Computed values

Calculations on Sr3MgCoO6 in R-3c (double counting: following, kelvin: 600) with PBEsol+DMFT at 600 K, paramagnetic yield a paramagnetic bandgap Eg calculated with DMFT of 0.6 eV, a largest PM-state long-lived site magnetic moment along one axis calculated with DMFT of 1.0 μ_B and a largest instantaneous local magnetic moment along one axis from DMFT of 1.57 μ_B. Calculations on CsKPtAs2 in Cmcm with hybrid DFT (HSE06) yield a theoretical direct band gap of 1.62 eV.